First-principles data

## Au2AgIn2Sn (P-4m2), neutral In-on-Ag antisite, 24-atom cell, from the pure elements
r²SCAN+SOC results
remark: doubtful
formation energy E_f: -0.93 eV

## Pt5PdGe2Si (010) surface (Amm2, no. 38), slab thickness = 11.4 Å
r²SCAN+D3(BJ) results
remark: doubtful: it includes the strain energy of another functional's geometry
surface energy σ: 1.81 J/m²

## Hf3NbCN2 (Imm2, no. 44)
r²SCAN+SOC results
DOS within ~0.2 eV of E_F: 0.398 states/eV per atom

## PdCuTe4 (P2/m, no. 10), selenium substitutional on tellurium (Se_Te) (next to 1 Cu and 2 Pd), substitution level 1/32
DFT (PBEsol) results
remark: doubtful: this method may have relaxed the cell to another structure than the given one
substitutional energy: 0.11 eV

## hcp cobalt (P63/mmc, no. 194), substitutional hafnium impurity (Hf_Co), substitution level 1/36
DFT (r2SCAN) results
substitutional energy: 0.42 eV

## Rh2Co (10-10) surface (P-3m1, no. 164), slab thickness = 9.1 Å
DFT (PBEsol) results
surface energy σ: 2.69 J/m²

## Ni7As2Te (I4/mmm, no. 139), zinc substitutional on nickel (Zn_Ni) (12-fold site), 2.86% Zn doping
DFT (PBEsol) results
DOS within ~0.4 eV of E_F: 0.723 states/eV per atom

## MgLaNi2Si2 (P-3m1, no. 164), neutral magnesium-on-lanthanum antisite defect (Mg_La), supercell of 24 atoms
DFT (r2SCAN) results
DOS within ~0.4 eV of E_F: 0.525 states/eV per atom

## Mo6SnSe8 Chevrel phase, neutral selenium vacancy (V_Se) (3-fold site), supercell of 30 atoms
DFT (PBEsol) results
DOS within ~0.4 eV of E_F: 0.518 states/eV per atom

## Sn2GeSiO8 (Imm2, no. 44)
DFT (r2SCAN) results
a-axis length: 6.420 Å
b-axis length: 6.454 Å
lattice constant c: 5.978 Å

## LiBa2AlS4 (P21/m), Cl substituting for S (site 1 of 3), 1 in 16
DFT (r2SCAN) results
a-axis length: 7.275 Å
b-axis length: 6.982 Å
lattice constant c: 8.223 Å
average bond length at the dopant site (2 nearest neighbors): 2.602 Å
change in cell volume per atom: 0.201 %

## RbNaMgO2, thin (001)-oriented layer, film thickness ~9 Å, plane indexed on the ordered lattice, K replacing the outermost Rb atoms
DFT (PBEsol) results
mean nearest-neighbor separation: 2.140 Å
vertical height h between the lowest and highest atoms: 7.835 Å
shortest interatomic distance between a substituted site and the remainder of the film: 2.575 Å

## RhPtNiAl3 (P4mm)
DFT (r2SCAN) results
DOS within ~0.4 eV of E_F: 0.368 states/eV per atom

## YAlO3 (Pnma), Pd substituting for Al, 25% Pd
DFT (PBEsol) results
total magnetization of the cell: 1 μB
largest on-site spin moment: 0.541 μB

## Ba5SSe4 (Immm), (100) surface, 9.2 Å film
GAM results
remark: doubtful: it includes the strain energy of another functional's geometry
surface energy σ: 0.58 J/m²

## chalcopyrite CuBSe2 (I-42d, no. 122), platinum substitutional on copper (Pt_Cu), substitution level 1/10
SevenNet-0+D3(BJ) (machine-learned potential) results
substitutional energy: 0.15 eV

## LaOH (R-3m, no. 166)
hybrid DFT (HSE06) results
calculated minimum direct energy gap: 4.817 eV

## Sn3SbBi3 (P-1, no. 2), neutral tin vacancy (V_Sn) (site 2 of 3), supercell of 28 atoms
DFT (r2SCAN) results
DOS within ~0.4 eV of E_F: 0.495 states/eV per atom

## Co2Al5 (P63/mmc)
TASK results
remark: doubtful: the average over energy may be far from the value at the Fermi level itself, and can even change the other way
DOS within ~0.4 eV of E_F: 0.229 states/eV per atom

## Mg2AgGeTe4 (I-42m, no. 121), neutral silver vacancy (V_Ag), 32-atom supercell, elemental reference states
r²SCAN+D3(BJ) results
formation energy E_f: -0.14 eV

## TiAgCuAl9 (P4mm), Sn substituting for Al (next to 8 Al, 2 Cu and 2 Ti), 1 in 36
DFT (r2SCAN) results
average bond length at the dopant site (12 nearest neighbors): 2.985 Å
change in cell volume per atom: 4.006 %

## SnMoSe4 (Cm, no. 8), neutral selenium vacancy (V_Se) (next to 2 Mo and 1 Sn), 36-atom supercell, elemental reference states
r²SCAN+rVV10 results
formation energy E_f: 1.50 eV

## NbMo2SSe5 (Cm, no. 8)
SCAN+rVV10 results
DOS within ~0.4 eV of E_F: 0.338 states/eV per atom

## TaPd6Bi (P4/mmm, no. 123), neutral palladium-on-bismuth antisite defect (Pd_Bi), supercell of 32 atoms
optB88-vdW results
DOS within ~0.4 eV of E_F: 0.471 states/eV per atom